- amorphous Al2O3 with a surface F density of 7.2 nm⁻², reaction Ru(dmbd)(CO)3 → Ru(dmbd)(CO)2* + CO (Ru(dmbd)(CO)3 = tricarbonyl(2,3-dimethylbutadiene)ruthenium), 1.11 nm² cell: r²SCAN+rVV10 (remark: one patch of a glass that a learned potential made; the slab has a lower form) length of the Ru-F bond created by the reaction, measured in the product 2.31 Å